Computed values

gaseous Ru(cod)(CO)3, name: tricarbonyl(1,5-cyclooctadiene)ruthenium
functional: ωB97M-V//ωB97X-D3(BJ)
remark: not checked against measurements
IP_vert: 7.52 eV
ionization energy (adiabatic): 6.60 eV
adiabatic electron affinity (rearranged anion): 0.30 eV
vertical electron detachment energy of the rearranged anion: 1.54 eV

gaseous Ti(OiPr)2, name: diisopropoxotitanium
functional: B2GP-PLYP-D3(BJ)//ωB97X-D3(BJ)
remark: not checked against measurements
IP_vert: 6.33 eV
ionization energy (adiabatic): 6.12 eV